Compound	Symmetry	System	Functional	Remark	Result
Cu3AgBr4	P-43m	-2% biaxial strain in the (001) plane	CHGNet 0.3.0+D3(BJ) (machine-learned potential)	-	strain-induced change in total energy 0.071 meV per atom; direction-averaged in-plane stress σip (positive for tension) -0.077 GPa
niobium iron antimonide (NbFeSb)	F-43m	-	PBEsol	-	bulk modulus B0 184 GPa
gallium (Ga)	Im-3m	-	PBE	-	density of states within about 0.2 eV of the Fermi energy 0.415 states/eV per atom; energy relative to the I-43d phase 16.07 meV per atom
H2CdGeO4	Pm	-	PBEsol	without LO-TO splitting	highest phonon wavenumber at q = 0 (without LO–TO splitting) 2273 1/cm